PET-MAD-S 1.6 (machine-learned potential) run on La2PdSi3 in Fmmm, Ca substitutional on La (next to 4 Pd and 8 Si), 1 of 8 replaced finished: substitution energy E_sub = 0.6 eV
HSE06 run on Ga2Mg6Mn in P-62m (remark: not the ground state) finished: net magnetization = 0.5 Bohr magnetons per atom
HSE06 run on Zr2Ni2GaSb in I-42d finished: theoretical Eg = 0.8 eV
HSE06 run on GeO6SiSn(11-20) surface in P312, t_film = 9.6 Å finished: surface energy = 1.5 J/m²
r2SCAN+D3(BJ) run on AsNTi2 in R3m finished: theoretical Eg = 0.0 eV
PET-OMat-S+D3(BJ) (machine-learned potential) run on Al2As7Ga4In in R3m, neutral As vacancy (site 2 of 7), 42-site supercell, all Δμ = 0 relative to the elemental phases finished: E_form = 3.6 eV
HSE06 run on Mg5VO6 in C2/m, (010) surface, 4.5 Å film finished: maximum site-projected spin moment = 1.820 μB
r2SCAN+D4 run on AsBrHg3S4 in P6_3mc, Au substitutional on Hg, 1 of 12 replaced (remark: doubtful) finished: substitution energy E_sub = 1.4 eV
r2SCAN+D3(BJ) run on HfS4Zr in C2/c finished: theoretical Eg = 1.2 eV
r2SCAN run on NiSnO3 in R-3 finished: maximum site-projected spin moment = 1.679 μB
BEEF-vdW run on AlBaGaTe4(100) surface in P4/nbm, t_film = 12.6 Å finished: electron affinity (EA) = 4.3 eV
r2SCAN run on La3AgSnS7 in P63 finished: unit-cell edge length a = 10.49 Å, lattice constant c = 6.048 Å; vs experiment: a = 10.378, c = 5.99 Å (hexagonal)
r2SCAN+SOC run on YPt2Si in Pnma, Ge substituting for Si, 1 in 8 finished: electronic DOS in a window of about ±0.4 eV centered on the Fermi energy = 0.344 states/eV per atom
HSE06 run on AlGeMo in Fmm2 finished: theoretical Eg = 0.0 eV
HSE06 run on CaLa3Se4 in Cmmm, P substitutional on Se (next to 2 Ca and 4 La), 1 of 16 replaced (remark: doubtful: it includes the strain energy of another functional's geometry) finished: substitution energy E_sub = 0.5 eV
r2SCAN run on AlGa2Mg3, slab cut parallel to the (010) plane, ~7 Å slab cut parallel to {001} of the tetragonal parent structure, with In occupying the outermost Mg sites finished: vacuum work function = 4.2 eV
r2SCAN run on La2OS2 in Ibam, As substitutional on O, 1 of 6 replaced finished: unit-cell edge length a = 6.571 Å, b-axis lattice constant = 11.68 Å, lattice constant c = 6.072 Å, average nearest-neighbor distance at the 4-coordinate dopant site = 2.669 Å, volumetric strain based on volume per atom = 3.031 %
HSE06 run on GeLa3Pd3(010) surface in Imm2, t_film = 10.8 Å finished: vacuum work function = 3.2 eV
PBEsol run on Ca2Hf3O8(110) surface in C2/m, t_film = 5.5 Å finished: theoretical Eg = 3.5 eV
HISS run on CoFe2Pt(100) surface in I-4m2, t_film = 5.4 Å finished: theoretical Eg = 0.0 eV
r2SCAN+rVV10 run on Ni3AuIn2 in P-6m2, neutral In-on-Ni antisite, 36-atom cell finished: electronic DOS in a window of about ±0.4 eV centered on the Fermi energy = 0.541 states/eV per atom
PBEsol run on Cd5S3Se3Zn in Pm finished: incompressibility = 59 GPa
r2SCAN run on AgRh2Se4 in I4_1/amd finished: unit-cell edge length a = 7.481 Å, lattice constant c = 10.58 Å
LDA run on AlGaPSb in Pm finished: CBM effective mass = 0.09 m₀
r2SCAN run on CsInBr3 in P-1, (001) surface, 8.7 Å film finished: surface energy = 0.1 J/m²
r2SCAN+D3(BJ)-ATM run on orthorhombic InLiS2(100) surface, t_film = 6.9 Å finished: surface energy = 0.6 J/m²
HSE06 run on Ba4Pd2STe in Imma finished: D_calc = 5.130 g/cm3, average nearest-neighbor distance = 3.312 Å, unit-cell edge length a = 9.419 Å, b-axis lattice constant = 13.37 Å, lattice constant c = 9.480 Å, mean interatomic distance between sulfur and its 6 nearest neighbouring atoms = 3.294 Å
LDA run on marcasite-type NiSe2 in Pnnm, (100) surface, 9.7 Å film finished: theoretical Eg = 0.0 eV
rSCAN run on GeN4Si2 in P2_1/m (remark: doubtful: it includes the strain energy of another functional's geometry) finished: E_f = -1.0 eV/atom
r2SCAN run on GeYZr(100) surface in P4/nmm, t_film = 8.3 Å finished: average nearest-neighbor distance = 2.864 Å, extent of the slab's atomic coordinates along the surface normal = 6.329 Å, closest atom–atom distance = 2.802 Å
PBEsol run on NbSi8Ta2W in P2/m, neutral Nb-on-Ta antisite defect (site 2 of 2), 24-atom simulation cell finished: electronic DOS in a window of about ±0.4 eV centered on the Fermi energy = 0.267 states/eV per atom
PBEsol+DMFT run on NiP2Si in P3m1, Ge substitutional on Si, 1 of 9 replaced finished: largest lasting magnetic moment of any d shell in the paramagnetic regime = 0.077 μB, largest instantaneous d-electron local moment = 1.014 μB